DFT results

| Formula | Space group | System | Method | Remark | Surface energy σ [J/m2] |
|---|---|---|---|---|---|
| CSi$_{3}$(11$\bar{2}$0) | R3m, rhombohedral | 8.2 Å film | LDA | doubtful: it includes the strain energy of another functional's geometry | 1.1 |